Simulation summary

- Bi2ScS4Br (C2/m): HSE06 hybrid DFT calculated band gap 2.5 eV
- Au$_{3}$V$_{2}$O$_{8}$ (P$\bar{1}$): r2SCAN+U (remark: the magnetic order is undecided) largest atomic moment 0.17 μB, magnetisation 0.06 T, size of the spin polarisation at Fermi level 8 %, lead of parallel spins over the best other order 0.0 meV per magnetic atom
- ordered Cd$_{0.75}$Zn$_{0.25}$Te (I$\bar{4}$2m), temperature: 300: HSE06 hybrid DFT lattice thermal conductivity in its best direction at 300 K by the Boltzmann equation in HSE06 5.41 W/(m K), mean lattice thermal conductivity with one isotope of each element at 300 K by the Boltzmann equation in HSE06 5.34 W/(m K), share of the heat-carrying phonons' scattering that is by four-phonon collisions at 300 K by the Boltzmann equation in HSE06 19.9 %, free path beyond which half of the heat is carried at 300 K by the Boltzmann equation in HSE06 167.1 nm, lattice thermal conductivity along a at 300 K by the Boltzmann equation in HSE06 5.41 W/(m K), lattice thermal conductivity along b at 300 K by the Boltzmann equation in HSE06 5.41 W/(m K)
- CaV$_{4}$S$_{8}$ (Cm): HSE06 hybrid DFT calculated least direct gap 1.05 eV
- RbAgPS$_{3}$(110) surface (C2/m): r2SCAN meta-GGA surface energy 0.1 J/m2
- ordered CdTe$_{0.25}$Se$_{0.75}$ (Pmm2): strained cells' levels (r2SCAN, without spin-orbit coupling) holes' deformation potential 2.1 eV
- ordered Hf$_{0.8}$Zr$_{0.2}$C (I4/m): r2SCAN meta-GGA product of λ and the phonons' mean square energy in r2SCAN 495 meV², logarithmic mean energy of the phonons that couple in r2SCAN 39.0 meV
- Sr3CaN2Cl2 (Cm): HSE06 hybrid DFT calculated band gap 3.0 eV
- ordered ZnGeAs$_{0.5}$P$_{1.5}$ (C2), temperature: 300, grain: 50, mass of: As, mass: 31.0: Boltzmann equation in r2SCAN+rVV10, with As's mass set to 31 mean lattice thermal conductivity at 300 K by the Boltzmann equation in r2SCAN, with one element's mass changed 38.64 W/(m K), lattice thermal conductivity in its best direction at 300 K by the Boltzmann equation in r2SCAN, with one element's mass changed 40.50 W/(m K), lattice thermal conductivity in its worst direction at 300 K by the Boltzmann equation in r2SCAN, with one element's mass changed 36.36 W/(m K), ratio of the best direction's lattice thermal conductivity to the worst's at 300 K by the Boltzmann equation in r2SCAN, with one element's mass changed 1.11, mean lattice thermal conductivity with one isotope of each element at 300 K by the Boltzmann equation in r2SCAN, with one element's mass changed 42.36 W/(m K), mean width of the phonons, as a share of their frequency, at 300 K by the Boltzmann equation in r2SCAN, with one element's mass changed 0.63 %
- ordered Ga$_{0.5}$Al$_{0.5}$Cl$_{2}$ (P2$_{1}$/c): r2SCAN meta-GGA electronic permittivity by r2SCAN 2.77
- spinel LiTi$_{2}$O$_{4}$: r2SCAN meta-GGA formation energy -3.1 eV/atom
- Cs$_{6}$Hg$_{4}$Cd (P6$_{3}$mc): r2SCAN+rVV10 least plasma energy over polarisations 1.15 eV, ratio of the second-greatest to the greatest of the three principal plasma energies 0.99, share of sunlight that a flat surface absorbs 53 %, transmittance of daylight through a film 10 nm thick 61 %, plasmonic quality −ε1/ε2 at 633 nm 0.14, reflectance at 633 nm 35 %
- hexagonal La2O2S (P-3m1), temperature: 300: GGA-PBEsol lattice thermal conductivity along c at 300 K by the Boltzmann equation in PBEsol 8.76 W/(m K); vs lab value: thermal conductivity = 0.05 W/(cm K) (hexagonal, single crystal)
- Cs$_{2}$Zn$_{3}$S$_{4}$ (Ibam): Boltzmann equation in the hybrid HSE06 share of the lattice thermal conductivity that is tunnelling between modes at 300 K by the Boltzmann equation in HSE06 12.23 %, ratio of the best direction's lattice thermal conductivity to the worst's at 300 K by the Boltzmann equation in HSE06 2.20, lattice thermal conductivity in its worst direction at 300 K by the Boltzmann equation in HSE06 0.76 W/(m K), mean width of the phonons, as a share of their frequency, at 300 K by the Boltzmann equation in HSE06 3.10 %, mean lattice thermal conductivity in HSE06 at 300 K 1.29 W/(m K)
- TaMoN(001) surface (P4/nmm): r2SCAN meta-GGA work function 2.7 eV
- Nb$_{2}$SbS$_{2}$ (P2$_{1}$/m): r2SCAN meta-GGA shear modulus 45 GPa, Young's modulus 112 GPa